- decomposition of adsorbed CH2CH to adsorbed CH2 and adsorbed CH on the Ru(0001) surface: r²SCAN+rVV10//rev-vdW-DF2 (remark: the same calculation in rev-vdW-DF2 missed its lab check) reaction barrier measured from the adsorbed reactant 1.04 eV